Task: estimate the DFT-HSE06 result for La2InGa [Fm-3m].
Answer: calculated bandgap 0.00 eV

Q: What does r²SCAN+rVV10 give for Sb substituting for Pt (site 2 of 3) in PtS [P42/m] (1 in 16)?
A: The substitution energy E_sub is 1.45 eV.

Task: estimate the DFT-r2SCAN result for the (110) face of RuRh2Ga3 [P4/mmm] (8.5 Å thick film).
Answer: E_surf 1.70 J m-2

Task: estimate the DFT-PBEsol result for Ce4Pd8CuPtGa6 [I-42m].
Answer: atomic volume 18.1 Å³/atom

Task: estimate the SCAN+rVV10 result for a neutral vacancy on the Nb sublattice (V(Nb)) (next to 7 Nb and 1 Ta) in Ta3Nb8 [C2/m] (tantalum-rich, 33 atoms/cell) (remark: doubtful: it includes the strain energy of another functional's geometry).
Answer: formation energy E_f 3.10 eV

Q: What does SevenNet-l3i5 (machine-learned potential) give for a Fe atom occupying a Co lattice site (Fe(Co)) (4-fold site) in Hf2Co12Si7 [P-6] (1 out of 24)?
A: The substitution energy E_sub is 0.24 eV.

Task: estimate the DFT-PBEsol result for a P atom occupying a Se lattice site (P(Se)) (site 1 of 3) in Sc4SSe5 [C2/m] (1 out of 15) (remark: doubtful: it relaxed to a cell whose proportions differ from the given one's by over 8%).
Answer: substitution energy E_sub 1.70 eV

Task: estimate the evGW0@PBEsol result for changchengite (IrBiS).
Answer: calculated bandgap 1.38 eV

Task: estimate the DFT-PBEsol result for a S atom occupying a N lattice site (S(N)) (next to 2 Hf, 2 Nb and 2 Ti) in HfTi2NbN4 [Cmmm] (1 out of 16).
Answer: substitution energy E_sub 2.79 eV

Q: What does DFT-PBEsol give for an In atom occupying an Al lattice site (In(Al)) in Ca2GaAl [Cmcm] (1 out of 8)?
A: The DOS within ~0.4 eV of EF is 0.629 states/eV per atom.

Q: What does DFT-PBEsol give for Rb2I2Cl11F [P1] (middle pair) (remark: doubtful: the cells may differ in a second way, such as a distortion that only some of them made, so their differences needn't come from the stated change)?
A: The defect pairing energy (negative when pairing is favourable) is -0.032 eV.

Experiment gives CuGaTe2 (I-42d) a = 6.013, c = 11.92 Å (chalcopyrite).
Task: estimate the DFT-r2SCAN result for chalcopyrite copper gallium telluride.
Answer: lattice parameter along the a axis 6.030 angstrom and cell parameter along the c axis 12.02 angstrom